Calculated properties

DFT (r2SCAN) predicts that Ba2In3Sn (Cm) has a mean distance d_avg of the 16 nearest atoms from the Ba site of 3.938 Å.